Simulation summary

a twofold-coordinated N with a dangling bond (bonded to two Si) near Si3N4/GaN interfaces on polar GaN faces (5.4 Å from the Ga-face GaN (0001) interface (interface 1) into the amorphous Si3N4) was studied in r2SCAN (remark: one site in one model; shallow levels aren't counted), where its stable defect charge at EF − EV = 0, with EV that of GaN equals 1 e and its stable charge state at the CBM of GaN equals -1 e.